ωB97M-V/SMD//B3LYP-D4 predicts that Si–Si bond cleavage in the silicon cluster model Si(SiH3)F2-SiH3 by HF with HCl in aqueous solution (associative mechanism, 3 additional explicit waters, preformed etchant complex at 1 mol/L) (remark: this method missed its lab check) has a ΔG of the reactant complex vs. separated reactants (25 °C) of 20.5 kJ mol⁻¹, a ΔG‡(TS1) vs. separated reactants (Si–F formation + H transfer, 25 °C) of 41.4 kJ mol⁻¹, a G(adduct intermediate) − G(separated reactants) at 25 °C of 35.7 kJ mol⁻¹, a ΔG(TS2) vs. separated reactants (Si-Si breaks, H transfer, 25 °C) of 104.9 kJ mol⁻¹ and a ΔG of the product complex vs. separated reactants (25 °C) of -106.4 kJ mol⁻¹.
HSE06 (partly with r2SCAN force constants) + T-matrix and Boltzmann transport predicts that a substitutional gold impurity at the indium site in InP (charge state -2, free-carrier scattering neglected, defect concentration 1 × 10²⁰ cm⁻³) (remark: the same calculation in r2SCAN missed its lab check on dopants that give free carriers; the defect's scattering is probably a little low) has a κph at 300 K for a 20 nm phonon-boundary scattering length of 3.68 W/mK, a κph at 300 K for a 100 nm phonon-boundary scattering length of 7.80 W/mK and a κph at 300 K for a 1000 nm phonon-boundary scattering length of 14.3 W/mK.
harmonic transition-state theory on RPBE//rev-vdW-DF2 predicts that cleavage of hydrogen from surface-bound SiH2I, with SiHI and H both staying adsorbed, on tetragonal MoSi2(112) terminated by silicon has a log10 of the forward rate constant in s⁻¹ at 200 °C of 4.3, a log10 of the forward rate constant in s⁻¹ at 300 °C of 5.8, a log10 of the forward rate constant in s⁻¹ at 400 °C of 6.8 and a log10 of the reverse reaction rate per site in s⁻¹ at unit coverages and 300 °C of 3.8.
r2SCAN meta-GGA predicts that an added Ag atom in a-Na2Si2O5 (+1 charge state, average over supercells) (remark: not checked against measurements; a learned potential made the glass) has a barrier for 10 Å migration out of its deepest site of 1.11 eV.